Simulation summary

Task: estimate the r2SCAN result for Ba6Mg2MnThMo2O18 (Immm).
Answer: average volume per atom 14 Å³ per atom